First-principles data

compound	method	result
one Rh atom filling a single Ta vacancy 1.3 Å beneath the Al-terminated (110) facet of Al3Ta	rev-vdW-DF2	height of Rh above the clean surface's top atoms -1.50 Å; displacement of Rh from the lattice site 0.24 Å; distance from Rh to the nearest Al 2.45 Å; Bader charge of Rh -2.11 e; largest displacement of a host atom 0.13 Å
Rh-substituted TaSi2(10-12) (Si-terminated, one Si → Rh, site depth 4.2 Å)	rev-vdW-DF2	height of Rh above the clean surface's top atoms -4.00 Å; displacement of Rh from the lattice site 0.16 Å; distance from Rh to the nearest Si 2.47 Å; distance from Rh to the nearest Ta 2.66 Å; Bader charge of Rh -0.91 e; largest displacement of a host atom 0.24 Å